Computed values

| compound | space group | case | functional | remark | result |
|---|---|---|---|---|---|
| Lu4Pd3PtSi4 | C2 | - | GGA-PBEsol | doubtful: it relaxed to a cell whose proportions differ from the given one's by over 8% | volume per atom 18.8 Å³ per atom |
| Hf6N2O | P-31m | point defect P_N, sublattice concentration 1/6 | r2SCAN+D3(BJ)-ATM+SOC | - | substitutional energy 2.29 eV |
| Ca2TaNb3Ru6 | I4mm | - | SevenNet-l3i5 (machine-learned potential) | - | compression modulus 127 GPa |
| Hg4Zn2Se3Te2S | Cm | - | r²SCAN | - | Hg4Zn2Se3Te3–Hg4Zn2Se3S3 mixing energy (P3m1 endmembers as reference) 5.814 meV per atom |
| (1 0 0)-oriented Eu2CN2Cl2 surface | C2/m | film 4.7 angstroms in thickness | GGA-PBEsol | - | net magnetization 2.00 Bohr magnetons per atom |
| ZrCl2I2 | C2/c | - | r2SCAN+D3(BJ) | - | volume per atom 34.8 Å³ per atom |
| Li3Ge | Immm | - | r²SCAN | - | volume per atom 14.7 Å³ per atom |
| Pd6InSb | P-6m2 | - | LDA | - | volume per atom 15.4 Å³ per atom |
| MgAgCu2 | I-4m2 | (100) surface, 7.7 Å film | HSE06 | - | computed energy gap 0.00 eV |
| BaTlSb | P63mc | - | r2SCAN+SOC | - | computed lowest direct band-gap energy E_dir 0.805 eV |
| TaNbN2 | Imm2 | - | GGA-PBEsol | - | compression modulus 350 GPa |
| Zr4InSiC2 | P-6m2 | - | PET-OMat-S (machine-learned potential) | without LO-TO splitting | highest phonon wavenumber at q = 0 (without LO–TO splitting) 554 cm-1 |
| Cu2ZnGeS2Te2 | Fmm2 | - | SOGGA | - | electronic density of states near the Fermi level (within about 0.4 eV) 0.161 states/eV per atom |
| Pb3Sn2S3Se2 | I4mm | - | GAM | doubtful: it includes the strain energy of another functional's geometry | E_form -0.35 eV/atom |
| CaIrGaAl | R3m | (11-20) surface, 4.3 Å film | HSE06 | - | electronic density of states near the Fermi level (within about 0.2 eV) 0.423 states/eV per atom |
| AgCu2PS4 | Pmn21 | point defect Pd_Cu, 6.25% Pd-doped | r²SCAN | - | lattice constant a 7.632 Å; unit-cell parameter b 6.290 Å; unit cell dimension c 6.178 Å; avg. dopant–NN distance (4 neighbors) 2.466 Å; atomic volume change ΔΩ/Ω0 0.368 % |